Calculated properties

Compound & Functional & Remark & Segregation energy from the same defect in bulk MoSi2 (negative if bound) [eV] \\
\hline
diffusion of the Si vacancy along the (211) twin boundary in C11b MoSi2 & RPBE & not checked against measurements & -0.74 \\